Calculated properties

Formula & Symmetry & System & Method & Remark & Result \\
\hline
amorphous ZrO₂/amorphous SiO₂ heterostructure & - & O vacancy (charge 0; 0.3 Å into the amorphous ZrO2 from the interface; nearest its centre are Si at 1.4 Å, Zr at 2.0 Å and O at 2.5 Å) in a stack & PBEsol on HSE06 geometries & atoms' shifts narrowly missed their lab check; one small model of the interface & initial-state O 1s binding-energy shift caused by the defect (one atom 2.8 Å from the defect's centre) 0.05 eV; initial-state O 1s binding-energy shift caused by the defect (one atom 2.9 Å from the defect's centre) 0.00 eV; initial-state O 1s binding-energy shift caused by the defect (one atom 3.1 Å from the defect's centre) -0.03 eV; initial-state O 1s binding-energy shift caused by the defect (one atom 3.2 Å from the defect's centre) -0.01 eV; initial-state Si 2p binding-energy shift caused by the defect (one atom 3.3 Å from the defect's centre) -0.19 eV; initial-state Zr 3d binding-energy shift caused by the defect (one atom 3.3 Å from the defect's centre) -0.09 eV \\
α-PbO2-type TiO2 with 1 Pb for Ti and 2 F for O in 16 formula units & - & lowest arrangement found, stress-free & PBEsol & the same calculation in r2SCAN+rVV10 missed its lab check; the rutile cell can't hold a distortion that may lower it; the α-PbO2-type cell is partly reconstructed; these methods wrongly put other TiO2 phases below rutile; the α-PbO2-type cell's phonons weren't tested & energy relative to the rutile phase -25.7 meV per formula unit \\
Si(111), with one OH on each top Si atom & - & band of the skeletal bend at Mo bonded to Cl and three O (mixed with the torsion of OH bonded to Si; 2 modes per cell) at the reacting site after the step O-H* + MoO2Cl2 → O-MoO2Cl* + HCl, 1.2 nm² cell & PBEsol & an idealized termination; the product may have lower forms & harmonic wavenumber (intensity-weighted mean) 366 cm-1 \\
wurtzite GaN & P63mc & Nb on Ga's site, charge 0, spin 1, about C3v symmetry, nucleus: N with 3 Ga at 1.93 to 1.94 Å and 1 Nb at 2.07 Å, 2.07 Å from the atom with the most spin, mean of 3 alike & HSE06 & - & net p spin on the atom (in its PAW sphere) -0.001 electrons \\
unsupported 6-cation-layer Hf₀.₅Zr₀.₅O₂ (1̄11) slab cleaved from the monoclinic P21/c phase & - & Hf and Zr in alternate planes, with 2 H2O taken up on each face, doped with 1 Ge for Hf per 44 Å² cell, dopants in the middle layers & r2SCAN on r2SCAN+rVV10 geometries & not checked against measurements & solution energy (taking up rutile GeO2 and giving off monoclinic HfO2) 1.124 eV per Ge \\
amorphous In-Ga-Zn oxide (In:Ga:Zn = 2:1:3) & - & O atom (bonded to 2 In and 2 Zn; 2.73 Å from the defect) at interstitial H (charge -1; as H on metal; nearest metals Zn at 1.9 Å, In at 1.9 Å, Zn at 2.1 Å, Zn at 2.2 Å and In at 3.4 Å) & r2SCAN & not checked against measurements; a learned potential made the glass; usually not the lowest form at this charge; includes a lasting rearrangement of the glass; without the cell's charged background, about 0.2 eV higher per unit of positive charge; with the core hole its sign may differ & initial-state O 1s binding-energy shift (relative to its element's mean in the defect-free film) 0.47 eV; initial-state O 1s binding-energy shift (relative to the same atom without the defect) -0.10 eV \\
Zn at the coincidence interface of Rh(111) with N-terminated TiN(111) & - & one solute atom per 1.00 nm², matched at 16:13 surface cells, rotated by 13.9°, TiN strained by -0.4% and -0.4% & r2SCAN & not checked against measurements; an idealized interface, with no sites tried inside the TiN; the host has moments that may be an artifact & free-surface segregation energy from a substitutional site in bulk Rh (negative if bound) (solute on the Rh fracture surface) -0.59 eV \\
interstitial H in amorphous In-Ga-Sn-Zn oxide (In:Ga:Sn:Zn = 2:1:1:2) & - & 145-atom sample no. 2 & DD-PBE0 & a learned potential made the glass; not checked against measurements & transition level below conduction band (+1/-1, between each charge's most stable site, counting only the hydride at -1) -0.91 eV; transition level below conduction band (+1/-1, between each charge's most stable site) -0.44 eV \\
the product complex of the gas-phase abstraction Ti(CH3CH(CH3)O)4 + OH → Ti(CH3CH(CH3)O)3(CH3C(CH3)O) + H2O & - & doublet & ωB97X-D3(BJ) & - & C-H distance (bond that the reaction breaks) 2.17 Å; C-H Mayer bond order (bond that the reaction breaks) 0.09; O-H distance (bond that the reaction forms) 0.98 Å; O-H Mayer bond order (bond that the reaction forms) 0.93 \\
monoclinic ZrO₂ & - & Y_Zr-Hᵢ complex, charge +1, spin 1/2, about C1 symmetry, nucleus: O with 2 Zr at 2.08 to 2.13 Å, 1 O at 2.31 Å and 1 Y at 2.47 Å, with the most spin & r2SCAN on HSE06 geometries & a lower, rearranged state exists; in a test radical the isotropic part was over 25% off the all-electron value & isotropic ¹⁷O hyperfine coupling a -77.8 MHz; axial ¹⁷O hyperfine coupling b (A∥ = a + 2b) -75.5 MHz \\
HfO₂ & Pca2₁ & Ti_Hf-Vac_O complex, charge +1, spin 1/2, on the O site with 4 Hf at a mean 2.18 Å, about C1 symmetry, nucleus: Hf with 7 O at 2.09 to 2.24 Å, 3.69 Å from the atom with the most spin & DD-PBE0 on HSE06 geometries & hardly checked against measurements for such a metal; the electron may be partly the host's own; the isotropic part lacks core polarization & isotropic ¹⁷⁷Hf hyperfine coupling a 7.89 MHz; axial ¹⁷⁷Hf hyperfine coupling b (A∥ = a + 2b) 0.40 MHz \\
a-InGaZnO₄ & - & reaction Zn-O + NH3 → Zn-NH2 + H-O of one molecule with one Zn-O bond, at one 1.97 Å bond picked as typical, with the attacked Zn bonded to 5 O, and the leaving O to 1 Ga, 1 Zn and 1 In at angles of 99° and 126° to the bond & transition-state theory on r2SCAN+rVV10 & not checked against measurements; a learned potential made the glass; other bonds change too; the search is unsure in glasses with a metal; the attacked bond doesn't fully break; no tunnelling or back reaction & log10 of the rate per bond in s⁻¹ (in equilibrium with the gas at 1 bar, 400 °C) -11.1; log10 of the rate per bond in s⁻¹ (in equilibrium with the gas at 1 bar, 900 °C) -4.5 \\
MgZnO2 (Pmc21) with Zr on 12.5% of the Zn sites (2.6×10²¹ cm⁻³) & - & ordered alloy, periodic array of neutral dopants, at the undoped r2SCAN lattice, no spin-orbit coupling & r2SCAN & not checked against measurements; the host is distorted throughout the cell; the valence band edge is ill-defined & shift on doping of the lowest level into which the valence band edge splits -0.491 eV; spectral weight of the lowest level into which the valence band edge splits 13 %; shift on doping of the second-lowest level into which the valence band edge splits -0.067 eV; spectral weight of the second-lowest level into which the valence band edge splits 44 % \\
OH on S's site in free-standing monolayer PdS2 (pentagonal) & - & - & rev-vdW-DF2 & not checked against measurements & formation energy when neutral (from O2 gas, H2 gas and α-S) -0.34 eV \\
a 6-atom Zn cluster on monolayer WS2 & - & lowest form found, unreacted with the surface & rev-vdW-DF2 & the same calculation in r2SCAN+rVV10 missed its lab check; a larger cell may hold a lower, longer shape & binding energy per atom against isolated adatoms (positive if bound) 0.20 eV; energy to detach one atom as an isolated adatom 0.45 eV; energy per atom relative to the bulk metal 0.75 eV; binding energy per atom against free atoms (positive if bound) 0.35 eV; energy to split into adsorbed clusters of 4 and 2 atoms 0.54 eV; energy to split into adsorbed clusters of 3 and 3 atoms 0.51 eV \\
aqueous cleavage of the Si-Si bond of SiH(NH2)2-SiH3 (a cluster model of silicon-rich nitride) by F⁻ & - & 3 further explicit waters, etchant at 1 mol/L, associative path & ωB97M-V/SMD//B3LYP-D4 & this method missed its lab check & electronic energy of the product complex relative to the separated reactants -144.2 kJ/mol \\
amorphous mixed oxide of indium, gallium and zinc in the atomic proportions 1:2:1 & - & In atom (neighbours O at 2.16, 2.20, 2.21, 2.24, 2.32 and 2.34 Å; nearest metal Ga at 3.06 Å; 2.68 Å from the defect) at an O vacancy with one H 3.7 Å away (charge 0; as H on metal; the missing O was bonded to 1 In and 2 Ga; the metals nearest to the vacant site are In at 1.7 Å, Ga at 1.8 Å, In at 2.7 Å, Ga at 2.8 Å and Ga at 3.2 Å) & LAK on r2SCAN geometries & not checked against measurements; a learned potential made the glass; it may ionize in a larger cell; the isotropic part lacks core polarization; this form is never the stable one in HSE06 & isotropic ¹¹⁵In hyperfine coupling 125 MHz; principal ¹¹⁵In hyperfine value (smallest in size) 124 MHz; principal ¹¹⁵In hyperfine value (middle in size) 125 MHz; principal ¹¹⁵In hyperfine value (largest in size) 126 MHz \\
Hf₀.₅Zr₀.₅O₂ + 6.25 at.% Ca (cation basis), orthorhombic Pbca, antipolar, with 3.12% of O sites empty to balance the dopant charge & - & clamped to the polar phase's (111) plane at 0% biaxial strain, in its own lowest orientation, one quasi-random Hf15Zr15Ca2O62 cell & r2SCAN+rVV10 & not checked against measurements & energy relative to the polar Pca21 film -17.4 meV per formula unit \\
amorphous Ga-Zn oxide (Ga:Zn = 2:1) & - & O atom (bonded to 2 Ga and 1 Zn; to 3 Ga and 1 Zn without the defect; 2.90 Å from the defect) at an O vacancy (charge +2; the missing O was bonded to 3 Ga; nearest metals Ga at 2.7 Å, Ga at 2.7 Å, Ga at 3.3 Å, Zn at 3.3 Å and Ga at 3.3 Å) & HSE06 on r2SCAN geometries & such values missed their lab check; a learned potential made the glass & quadrupole coupling C_Q of ¹⁷O -4.35 MHz \\
zero-bias MIM junction of FE ZrO₂(111) (Pca2_1) with Ru(0001) on both sides & - & 6 cation planes thick, hcp Ru strained to fit the film, abrupt single-domain model, polarization counted from cubic fluorite, with 1 O removed for each outermost cation at its top interface & RPBE on r2SCAN+rVV10 geometries & not checked against measurements; such voltages were far off in lab checks, mostly with the wrong sign & built-in voltage (top electron barrier minus bottom, at zero displacement field) -0.30 V \\
Al(CH₃)₃ on acac-precovered Ru(0001) (2.5 acac/nm²) & - & 1.59 nm² cell, acac: acetylacetonate & RPBE//rev-vdW-DF2 & the same calculation in rev-vdW-DF2 missed its lab check on clean surfaces; an adsorbed state may be short-lived; the clean surface's cell may differ in width; it binds differently on the clean surface & change in adsorption energy from the clean surface (positive if weaker) 0.12 eV \\
MoCl₅/hydroxylated bixbyite Y₂O₃(111), bridging OH density 3.1 nm⁻² & - & coverage 0.52 per nm², intact & ωB97M-V//r2SCAN+rVV10 & not checked against measurements; at best metastable, as a reacted form is lower in r2SCAN+rVV10; a bond of the surface opens & adsorption energy (negative if bound) -4.14 eV \\
rutile-phase GeO₂ (space group P42/mnm) with 4.17% of the Ge atoms replaced by Hf (1.5×10²¹ cm⁻³) & - & periodic array of neutral dopants, at the undoped r2SCAN lattice, no spin-orbit coupling & HSE06 on r2SCAN geometries & not checked against measurements & number of free carriers per dopant in the host's bands 0.00; calculated band gap of the undoped host 3.720 eV; calculated gap between the doped cell's filled and empty bands (at the sampled k-points) 3.939 eV \\
4H-SiC & P6₃mc & Ruᵢ, 4H polytype, charge +1, spin 1/2, about Cs symmetry, nucleus: Si with 4 C at 1.78 to 2.02 Å and 1 Ru at 2.14 Å, 2.14 Å from the atom with the most spin & PBEsol on HSE06 geometries & - & net spin on the atom (in its Voronoi cell) 0.039 electrons \\